Calculated properties

Mg/Nb-codoped Hf₀.₅Zr₀.₅O₂ in the antipolar Pbca phase, 6.25 cation% Mg and 12.5 cation% Nb, stress-free, Hf₁₃Zr₁₃Nb₄Mg₂O₆₄ SQS supercell, one configuration by r2SCAN+rVV10 -> mean Bader charge of Nb 2.87 e, mean Bader charge of Hf 2.73 e, mean Bader charge of Zr 2.69 e, mean Bader charge of Mg 1.78 e, mean Bader charge of O -1.33 e
polar orthorhombic HfO₂ (space group Pca2_1) with 6.25% of the cations replaced by Ba and 12.5% by Nb, stress-free, Hf₂₆Nb₄Ba₂O₆₄ SQS supercell, one configuration by r2SCAN+rVV10 -> mean Bader charge of Nb 2.87 e, mean Bader charge of Hf 2.72 e, mean Bader charge of Ba 1.53 e, mean Bader charge of O -1.33 e
tetragonal polymorph of HfO₂ (P42/nmc) with 6.25% of its cation sites taken by Mg and 12.5% by Nb, stress-free, Hf₂₆Nb₄Mg₂O₆₄ SQS supercell, one configuration by r2SCAN+rVV10 (remark: the tetragonal cell is distorted, and is tetragonal only on average) -> mean Bader charge of Nb 2.87 e, mean Bader charge of Hf 2.73 e, mean Bader charge of Mg 1.77 e, mean Bader charge of O -1.35 e
monoclinic (P21/c) ZrO2 with Sr on 3.12% of the cation sites and Nb on 6.25% of the cation sites, stress-free, one quasi-random Zr29Nb2SrO64 cell by r2SCAN+rVV10 -> mean Bader charge of Nb 2.88 e, mean Bader charge of Zr 2.68 e, mean Bader charge of Sr 1.58 e, mean Bader charge of O -1.33 e